We ran mTASK on Bi_Mg (6-fold site) in dimagnesium titanate (Mg₂TiO₄) (P4₁22) (1-in-8 replacement) and found that its net magnetic moment of the simulation cell (spin only) is 1 μ_B and its largest single-site spin moment (m_max) is 0.882 μ_B.
When a (001) slab of BiAuO₂ (approximately 12 Å thick, indexed in the ordered unit cell, with As on the outermost Bi sites) is calculated with hybrid DFT (HSE06), the theoretical Eg is 2.04 eV.
We ran DFT (r2SCAN) on PbCu₃Nb₁₂ (Fm3̄) and found that its cell volume per atom is 17.3 Å³/atom.
We ran DFT (r2SCAN) on Co2PdAu6 (C2/m) and found that its magnetization M is 0.46 Bohr magnetons per atom.
We ran r2SCAN+D3(BJ) on NbSn2TeS3Se2 (Cm) and found that its cell volume per atom is 25.1 Å³/atom.
We ran DFT (PBEsol) on the (100) face of RhRuBaP₂ (I4̄m2) (5.9 Å thick film) and found that its density of states N(E) averaged over approximately EF ± 0.2 eV is 0.738 states/eV per atom.
When Cd₁₅Mg₆Sb₂Te₁₉ (Cm) (close dopant pair) is calculated with DFT (r2SCAN) (remark: doubtful), the theoretical largest eigenvalue gap in the neighborhood of the Fermi level is 0.945 eV.
We ran mBEEF on MoNbAs₄ (P2/m) (remark: doubtful: it includes the strain energy of another functional's geometry) and found that its formation enthalpy is -0.42 eV per atom.
When Al₂PtBa₂ (R3̄m) is calculated with DFT-LDA, the theoretical Eg is 0.00 eV.
We ran DFT (r2SCAN) on a neutral Fe vacancy (site 1 of 5) in Fe14AlSi (P4/mmm) (32-atom cell, from the pure elements) and found that its defect formation energy is 2.00 eV.
When Pt₆Al₆Nb₃Ti (Pmm2) is calculated with DFT (r2SCAN), the cell volume per atom is 15.6 Å³/atom.
We ran r2SCAN+D3(BJ) on neutral Pd_In (next to 1 Al, 5 In and 8 Pd) in AlIn₃Pd₄ (P4/mmm) (32-atom supercell, referenced to the pure elements) (remark: doubtful: it includes the strain energy of another functional's geometry) and found that its defect formation energy is 0.40 eV.
When neutral V_As in TeAsI (C2/m) (periodic cell with 36 atoms) is calculated with r2SCAN+D3(BJ), the avg. 1NN radial relaxation around the defect (+ outward, − inward) is -0.121 Å and the max. displacement of host atoms is 0.708 Å.
When the (010) face of NbZr₅C₆ (C2/m) (4.9 Å thick film) is calculated with r2SCAN+SOC, the WF is 3.26 eV.
When the (110) surface of Sc2PdAg (P4/mmm) (9.4 Å film) is calculated with DFT (PBEsol), the theoretical Eg is 0.00 eV.
When AlRh₂Ti (I4/mmm) is calculated with DFT (r2SCAN), the density of states N(E) averaged over approximately EF ± 0.4 eV is 0.373 states/eV per atom.